Simulation summary

Calculations on an ultrathin sheet of W<sub>2</sub>MoS<sub>6</sub> (ε<sub>xx</sub> = +4.8%, other strain components zero, x ∥ shortest lattice vector) with PBE+rVV10L yield an IP of 5.71 eV.
Calculations on an ultrathin sheet of Zr<sub>2</sub>TiSe<sub>6</sub> with DFT (PBE) yield an IP of 5.53 eV.
With DFT (PBE), we obtain for an ultrathin sheet of InGaSe<sub>2</sub> (remark: doubtful) an IP of 5.87 eV.
Calculations on an ultrathin sheet of CdI<sub>2</sub> (cadmium iodide) with SCAN yield an IP of 6.66 eV.
With DFT (PBE), we obtain for a sheet of MoTe2 (-0.5% biaxial strain in its plane) an IP of 4.82 eV.
Calculations on an ultrathin sheet of MgSn<sub>2</sub>O<sub>3</sub> with HSE06@PBE yield an IP of 5.55 eV.
Calculations on an ultrathin sheet of SnTe (tin(II) telluride) with r2SCAN meta-GGA yield an IP of 4.27 eV.
With DFT (PBEsol), we obtain for an ultrathin sheet of Sn<sub>2</sub>SSe<sub>3</sub> (remark: doubtful) an IP of 6.11 eV.
With HSE06@PBE, we obtain for an ultrathin sheet of MoSTe (biaxial in-plane strain ε = +3%) (remark: doubtful) an IP of 4.50 eV.
With DFT (PBEsol), we obtain for an ultrathin sheet of MoSe<sub>2</sub> (molybdenum diselenide) (uniaxially strained in-plane by +2.4%, normal to a shortest lattice vector, remaining dimensions unchanged) an IP of 5.42 eV.
Calculations on an ultrathin sheet of PbSe (lead selenide) (biaxial in-plane strain ε = +2%) with DFT-LDA yield an IP of 4.81 eV.
Calculations on a sheet of ZrSe2 (+6% uniaxial strain in its plane, at right angles to a shortest lattice vector, other dimensions held) with r2SCAN meta-GGA yield an IP of 5.94 eV.
With rSCAN, we obtain for a sheet of GeBi2S2Te2 (+1.5% biaxial strain in its plane) (remark: doubtful) an IP of 5.49 eV.
Calculations on an ultrathin sheet of GeSnS<sub>2</sub>Se<sub>2</sub> with HSE06 hybrid DFT yield an IP of 6.31 eV.
Calculations on an ultrathin sheet of BiSbSeTe<sub>2</sub> with DFT (PBEsol) (remark: doubtful) yield an IP of 5.18 eV.
With HSE06@PBE, we obtain for an ultrathin sheet of GeS<sub>2</sub> (germanium disulfide) (uniaxially strained in-plane by +3%, normal to a shortest lattice vector, remaining dimensions unchanged) an IP of 6.32 eV.
Calculations on a sheet of Bi2Se2Te with DFT (PBE) yield an IP of 5.96 eV.
With DFT (PBE), we obtain for an ultrathin sheet of WS<sub>2</sub> (tungsten disulfide) (in the unit cell of WSe<sub>2</sub>) an IP of 5.49 eV.
Calculations on an ultrathin sheet of GeSnSe<sub>4</sub> (in the unit cell of ZrSnSe<sub>4</sub>) with HSE06 hybrid DFT yield an IP of 6.47 eV.
Calculations on a sheet of Hf2TiS3Se3 (on the lattice of Hf2ZrS3Se3) with DFT-LDA yield an IP of 5.80 eV.
Calculations on an ultrathin sheet of Sn<sub>3</sub>SSe<sub>5</sub> with DFT (PBE) (remark: doubtful) yield an IP of 6.10 eV.
Calculations on a sheet of CuF2 (on the lattice of AgF2) with rSCAN yield an IP of 7.88 eV.
Calculations on an ultrathin sheet of Sc<sub>2</sub>Sb<sub>2</sub>SeS<sub>2</sub>Te<sub>3</sub> with DFT-LDA yield an IP of 5.64 eV.
Calculations on a sheet of SnCdSe2 (on the lattice of SnHgSe2) with DFT-LDA (remark: doubtful) yield an IP of 5.61 eV.